Computed values

- spinel titanium disulfide (001), 9.8 Å thick layer: PBE mean NN distance 2.340 angstrom, film thickness (nucleus to nucleus) 7.748 angstrom, minimum nearest-neighbour distance 2.290 angstrom
- HfWO4 (P-1, triclinic): PBE calculated bandgap energy 0.00 eV
- CdInAlS4, neutral V_S center (next to 3 Cd and 1 In) in a sheet, cell size N_atoms = 28: r2SCAN+D4 (remark: doubtful) EA 3.68 eV
- AlCu (10-10) (R-3m, rhombohedral), 5.6 Å thick layer: PBEsol near-Fermi-level density of states (DOS, window half-width ≈ 0.2 eV) 0.372 states/eV per atom
- white tin (tin), (100) surface plane, 14.6 Å thick layer: LDA E_vac − E_F 4.49 eV [experiment: work function = 4.4 eV ((100) face)]
- Hf3WO8 (100) (Cmmm, orthorhombic), 3.4 Å thick layer: LDA E_vac − E_F 6.50 eV
- MgLu2S4 (I4_1/amd, tetragonal), Cd_Mg center, 1 out of 4: PBE (remark: doubtful: it includes the strain energy of another functional's geometry) substitution energy 1.58 eV
- η-AuSn4 (110) (Ccce, orthorhombic), 8.5 Å thick layer: PBEsol calculated bandgap energy 0.00 eV
- Sn3SiGe2C6 (Cm): PBEsol (remark: doubtful: it includes the strain energy of another functional's geometry) ΔH_f 0.55 eV atom⁻¹
- B3 beryllium selenide, neutral Li_i center, cell size N_atoms = 32: PBEsol+D3(BJ) (remark: doubtful) net spin magnetisation per cell 0.001 Bohr magnetons, maximum local spin moment 0.000 Bohr magnetons
- ThTc2Si2 (I4/mmm, tetragonal), Ga_Si center, +1.6% biaxial strain in the (001) plane (indexed on the ordered cell), 1 in 10: MACE-MPA-0 (machine-learned potential) substitution energy 1.13 eV
- W (Im-3m): rev-vdW-DF2 near-Fermi-level density of states (DOS, window half-width ≈ 0.4 eV) 0.500 states/eV per atom